HfSe3, neutral missing Se atom (V_Se) (4-fold site) in a sheet, 32 atoms per supercell; r2SCAN (remark: doubtful); work function: 5.5 eV
Zr2ZnAl (I4/mmm), (100) surface, 4.3 Å film; HSE06; work function: 3.5 eV
kotulskite (PdTe) (P6_3/mmc), (10-10) surface plane, film 10.8 angstroms in thickness; PBEsol; work function: 4.8 eV
ScIrO4 (P2_1/c), (001) surface plane, film 10.6 angstroms in thickness; r²SCAN+rVV10; work function: 5.7 eV
Mn5Ge (Cmmm), (100) surface, 7.4 Å film; optPBE-vdW (remark: doubtful); work function: 4.7 eV
LaCu3Ge2 (P63/mmc), (10-10) surface, 3.5 Å film; r2SCAN; work function: 3.8 eV
SnAs, (10-10) slab, about 10 Å thick, with phosphorus in place of the outermost arsenic; PBEsol; work function: 4.9 eV
MgVN2 (R-3m), (10-10) surface plane, film 4.2 angstroms in thickness; r2SCAN; work function: 4.2 eV